Computed values

Fe3Pt2Pd (P2/m) by EAM (force field) → atomic volume 12.9 Å^3/atom